DFT results

## HfSiO4 (I4_1/amd), Si_Hf, total magnetization (μB): 1 for q = +1, 0 for q = 0
r²SCAN results
remark: the same atoms are lower as another defect; from an extrapolated curve; such barriers missed their lab check, and real ones can be far lower
classical barrier to hole trapping by the defect in charge state 0, from configuration-coordinate curves: 0.11 eV
Marcus barrier height for hole trapping at the defect with charge 0: 0.12 eV

## cubic Y2O3 (Ia-3), Sb on Y's site, on the Y site with 6 O neighbours at a mean 2.28 Å, net spin 0 μB at charge +2 and 1 μB at charge +1
HSE06 results
remark: one charge is never the lowest (negative U); from an extrapolated curve; such barriers missed their lab check, and real ones can be far lower
classical activation energy for electron capture at charge +2, from the CC diagram: 0.20 eV

## hafnium zirconium oxide (HfZrO4) (Pc), Vac_O-Mg_Hf associate, O site, 2 Hf + 1 Zr neighbours at a mean 2.11 Å, net moment 1 μB at charge -1 and 0 μB at charge -2, metastable form at charge -2
HISS results
remark: such barriers missed their lab check, and real ones can be far lower
classical activation energy for electron capture at charge -1, from the CC diagram: 0.00 eV
Marcus barrier height for electron trapping at the defect with charge -1: 0.00 eV

## wurtzite ZnO (P63mc), S on O's site next to a vacancy of O, net spin 1 μB at charge +1 and 0 μB at charge 0
HISS results
remark: one charge is never the lowest (negative U); such barriers missed their lab check, and real ones can be far lower
classical activation energy for electron capture at charge +1, from the CC diagram: 0.01 eV
Marcus barrier height for electron trapping at the defect with charge +1: 0.01 eV
classical barrier to hole trapping by the defect in charge state 0, from configuration-coordinate curves: 0.22 eV
Marcus barrier height for hole trapping at the defect with charge 0: 0.15 eV

## α-Al2O3, C_O, total magnetization (μB): 0 for q = +2, 1 for q = +1
HISS results
remark: it has rearranged away from the named sites; a lower electronic state was found; one charge is never the lowest (negative U); the carrier changes its orbital on the way; such barriers missed their lab check, and real ones can be far lower
classical barrier to hole trapping by the defect in charge state +1, from configuration-coordinate curves: 0.30 eV

## monoclinic HfO2 (P21/c), C on O's site next to La on Hf's site, on the O site with 3 Hf neighbours at a mean 2.08 Å, net spin 1 μB at charge +2 and 2 μB at charge +1, in a metastable form at charge +2
HISS results
remark: it has rearranged away from the named sites; one charge is never the lowest (negative U); such barriers missed their lab check, and real ones can be far lower
classical activation energy for electron capture at charge +2, from the CC diagram: 0.78 eV
Marcus barrier height for electron trapping at the defect with charge +2: 0.81 eV

## tetragonal SrTiO3 (I4/mcm), vanadium (V, which isn't a vacancy) on Ti's site, net spin 0 μB at charge +1 and 1 μB at charge 0
HSE06 results
remark: the carrier changes its orbital on the way; depends on the cell's size; may include a distortion of the host itself; from an extrapolated curve; such barriers missed their lab check, and real ones can be far lower
classical activation energy for electron capture at charge +1, from the CC diagram: 0.01 eV

## 3C-SiC (F-43m), Fe_Si, total magnetization (μB): 2 for q = +2, 1 for q = +1
DD-r²SCAN results
remark: the spin is unsure; such barriers missed their lab check, and real ones can be far lower
classical barrier to hole trapping by the defect in charge state +1, from configuration-coordinate curves: 0.06 eV
Marcus barrier height for hole trapping at the defect with charge +1: 0.06 eV

## alpha-quartz SiO2 (P3221), F on O's site next to a vacancy of O, net spin 0 μB at charge +1 and 1 μB at charge 0
HISS results
remark: one vibration describes it poorly; from an extrapolated curve; such barriers missed their lab check, and real ones can be far lower
classical activation energy for electron capture at charge +1, from the CC diagram: 0.11 eV

## aluminum nitride (AlN), Al_i, spin-polarized, total moment 1 μB at charge state 0 and 0 μB at charge state -1, not the lowest-energy structure but a metastable one at charge state 0
r²SCAN results
remark: such barriers missed their lab check, and real ones can be far lower
classical activation energy for electron capture at charge 0, from the CC diagram: 0.09 eV
Marcus barrier height for electron trapping at the defect with charge 0: 0.06 eV

## Ge, C_Ge-Bi_Ge associate, total magnetization (μB): 1 for q = 0, 0 for q = -1
HSE06 results
remark: from an extrapolated curve; such barriers missed their lab check, and real ones can be far lower
classical activation energy for electron capture at charge 0, from the CC diagram: 0.00 eV
classical barrier to hole trapping by the defect in charge state -1, from configuration-coordinate curves: 0.41 eV

## zinc-blende ZnS (F-43m), Ti on Zn's site, net spin 0 μB at charge +2 and 1 μB at charge +1
HSE06 results
remark: such barriers missed their lab check, and real ones can be far lower
classical barrier to hole trapping by the defect in charge state +1, from configuration-coordinate curves: 0.01 eV
Marcus barrier height for hole trapping at the defect with charge +1: 0.01 eV

## bixbyite In2O3 (Ia-3), N on O's site next to interstitial H, net spin 1 μB at charge +3 and 0 μB at charge +2, in a metastable form at charge +3
DD-r²SCAN results
remark: it has rearranged away from the named sites; one charge is never the lowest (negative U); the pair isn't bound at some charges; one vibration describes it poorly; the host also self-traps holes; such barriers missed their lab check, and real ones can be far lower
classical barrier to hole trapping by the defect in charge state +2, from configuration-coordinate curves: 0.01 eV
Marcus barrier height for hole trapping at the defect with charge +2: 0.01 eV

## InGaZnO4 (P2/m), W on In's site next to a vacancy of Zn, with its cations ordered, on the In site with 6 O neighbours at a mean 2.19 Å, net spin 1 μB at charge +2 and 0 μB at charge +1
r²SCAN results
remark: one charge would lose its carrier to a band; such barriers missed their lab check, and real ones can be far lower
classical activation energy for electron capture at charge +2, from the CC diagram: 1.25 eV
classical barrier to hole trapping by the defect in charge state +1, from configuration-coordinate curves: 0.28 eV